Simulation summary

NiInF5 (Cmcm) was studied in r2SCAN meta-GGA, where its magnetization M equals 0.00 μ_B/atom. RbNa2FeO3 (rubidium sodium iron oxide) (Pnma) was studied in r2SCAN meta-GGA, where its magnetization M equals 0.00 μ_B/atom. Within DFT (PBE), MnNiAl (P63/mmc) (+2% uniaxial strain along [1-100]) is found to have a magnetization M of 1.08 μ_B/atom. Within PBE+U, Sr3TiFeO6 (strontium titanium iron oxide) (R-3c) is found to have a magnetization M of 0.00 μ_B/atom. the Au-Ni compound AuNi2 (Immm) was studied in DFT (PBEsol), where its magnetization M equals 0.32 μ_B/atom. Within r2SCAN meta-GGA, Tl5CrF9 (thallium chromium fluoride) (Pmc2_1) is found to have a magnetization M of 0.13 μ_B/atom. Within DFT (PBE), Mn2FeCuSb2 (R3m) is found to have a magnetization M of 1.17 μ_B/atom. Within LAK, Sr2Fe2OS2F2 (I4/mmm) (AFM, alternating (101) planes) is found to have a magnetization M of 0.00 μ_B/atom. HfMoN2F2 (P-4m2) was studied in revPBE, where its magnetization M equals 0.33 μ_B/atom. Within DFT (PBEsol), MnZn3 (Cmmm) (on the lattice of MnCu3) is found to have a magnetization M of 0.49 μ_B/atom. VNbO4 (vanadium niobium oxide) (Cmmm) (under biaxial strain of +3% in the (001) plane, other dimensions fixed) was studied in r2SCAN meta-GGA, where its magnetization M equals 0.33 μ_B/atom. Within DFT (PBEsol), Ca3VCAs2 (P-6m2) is found to have a magnetization M of 0.32 μ_B/atom. Within DFT (PBEsol), WVO4 (tungsten vanadium oxide) (Cmmm) (under uniaxial strain of -3% in the [100] direction, other dimensions fixed) is found to have a magnetization M of 0.00 μ_B/atom. the W-Fe compound WFe (Cmmm) (under uniaxial strain of +2% in the [001] direction, other dimensions fixed) was studied in revPBE, where its magnetization M equals 0.00 μ_B/atom. Within DFT (PBEsol), Fe4B3 (C2/c) is found to have a magnetization M of 0.88 μ_B/atom. Co2PtCu4 (R3m) was studied in LDA (VWN), where its magnetization M equals 0.48 μ_B/atom. Within r2SCAN meta-GGA, CoS2 (cobalt sulfide) (Pa-3) (ferromagnetic configuration) is found to have a magnetization M of 0.33 μ_B/atom. Experiment gives CoS2 (pyrite, Pa-3) a saturation moment per atom of 0.27 μB. Within r2SCAN meta-GGA, HfCrC (P3m1) (on the lattice of HfMoC) is found to have a magnetization M of 0.63 μ_B/atom. A 2D slab of NiO (nickel oxide) (keeping the SnO lattice) was studied in DFT-LDA, where its magnetization M equals 0.08 μ_B/atom. the Mn-Ni-Zn compound Mn2NiZn (P4/mmm) (uniaxial strain ∥ [100]: +1%) was studied in DFT (PBE), where its magnetization M equals 1.90 μ_B/atom. the Co-Cu compound Co7Cu3 (Amm2) (uniaxial strain ∥ [010]: +2%) was studied in DFT (PBEsol), where its magnetization M equals 1.10 μ_B/atom. the Co-Cu compound CoCu (P-6m2) (under uniaxial strain of +2% in the [11-20] direction, other dimensions fixed) was studied in DFT-LDA, where its magnetization M equals 0.80 μ_B/atom. Within r2SCAN meta-GGA, the Fe-Co-Ag-Pb compound FeCoAgPb (F-43m) is found to have a magnetization M of 1.24 μ_B/atom. Within DFT (PBE), Mn3NiP2 (manganese nickel phosphide) (Pmc2_1) is found to have a magnetization M of 0.00 μ_B/atom. Within DFT (PBE), CsCl-type CoTi is found to have a magnetization M of 0.44 μ_B/atom. Within DFT-LDA, the Sm-Y-Cd-Zn compound Sm2YCdZn4 (R-3m) (uniaxial strain ∥ [0001]: -2%) is found to have a magnetization M of 1.50 μ_B/atom. CrVS4 (chromium vanadium sulfide) (P-6m2) was studied in vdW-DF-C09, where its magnetization M equals 0.07 μ_B/atom. Within r2SCAN meta-GGA, Mo4FeS8 (molybdenum iron sulfide) (F-43m) is found to have a magnetization M of 0.31 μ_B/atom. Within DFT (PBEsol), Cr6PSb5 (R32) is found to have a magnetization M of 1.17 μ_B/atom. Fe7Ru (Im-3m) was studied in r2SCAN meta-GGA, where its magnetization M equals 2.51 μ_B/atom. CoZnOTe (P3m1) was studied in SCAN, where its magnetization M equals 0.64 μ_B/atom. Within r2SCAN meta-GGA, Mg14CuFeO16 (magnesium copper iron oxide) (P4/mmm) is found to have a magnetization M of 0.16 μ_B/atom.